r2SCAN meta-GGA run on amorphous In-Ga-Zn-O (In:Ga:Zn = 3:1:1), Ga atom (bonded to 4 O at 1.81 to 1.87 Å), defect-free, quenched sample 2 (remark: such values missed their lab check; a learned potential made the glass) finished: ⁷¹Ga quadrupole coupling C_Q (eQV_zz/h) = -20.5 MHz, asymmetry ηQ of the quadrupole coupling tensor = 0.30
HSE06 hybrid DFT run on HfO2 (Pca21), interstitial Co (remark: a lower state may be missing; this method missed its lab check on levels) finished: PL FWHM (300 K, electron capture, initial charge +2) = 0.64 eV
HSE06 hybrid DFT run on α-aluminum oxide (R-3c), Si-on-Al substitution paired with a H interstitial, in its lowest form at each charge (remark: the supercell may bias an open shell's anisotropy; not checked against measurements) finished: minimum eigenvalue of the elastic dipole tensor P(q = -1), electron chemical potential at the VBM (positive for a defect that expands the host) = 8.8 eV, median eigenvalue of Pij for q = -1 and EF = Ev (positive = lattice expansion) = 20.1 eV, highest principal component of the elastic dipole tensor, P_max (charge state -1, Fermi level at the valence band maximum, positive for expansion of the host) = 20.1 eV
rev-vdW-DF2 run on titanium trialuminide (Al3Ti) (I4/mmm), (213) facet, outer planes as cut: Al/Al/Al/Ti at depths of 0.0/0.4/0.7/1.1 Å, axes: 3.8 × 3.8 × 8.6 Å (remark: not checked against measurements) finished: electron work function = 4.3 eV
rev-vdW-DF2 run on cyclic adsorbate cyclo[C(CC)CCH(O)CCHCH] on a Mo(111) slab (remark: this method missed its lab check) finished: energy of formation from CH4(g), H2O(g) and H2(g) = 7.64 eV
ωB97M-V//ωB97X-D3(BJ) run on gas-phase dissociative ionization e⁻ + ScH(NHMe)2 → ScH(NHMe) + NHMe⁺ (rearranged) + 2 e⁻ (remark: not checked against measurements) finished: thermodynamic threshold (T = 0 K) = 10.01 eV
rev-vdW-DF2 run on AlH2Cl on the Al/Ni-terminated (110) surface of NiAl finished: shortest Al–Ni bond length between adsorbate and surface = 2.40 Å, shortest bond between an Al atom of the adsorbate and an Al atom of the surface = 2.63 Å, shortest H–Ni bond length between adsorbate and surface = 1.56 Å, shortest H–Al bond length between adsorbate and surface = 1.77 Å, length of the Al–Cl bond in the adsorbed state = 2.11 Å, longest aluminum-hydrogen bond length in the adsorbate = 1.86 Å
PBEsol ΔSCF on r2SCAN+rVV10 geometries run on clean Ir(111), surface Ir atom (bonded to 9 Ir, and to O of the adsorbate; level with the adsorbate-free surface's top heavy atom) beside intact adsorbed H2O, coverage 0.98 per nm² finished: Ir 4f7/2 BE (vs. EF, one-point calibration to experiment) = 60.64 eV, ΔBE(Ir 4f7/2) vs. the substrate peak = -0.17 eV